Calculated properties

MnV2F12 (P21) was studied in r²SCAN+U+rVV10 (remark: the magnetic order is undecided), where its net magnetic moment μ equals 0.3 μB/atom.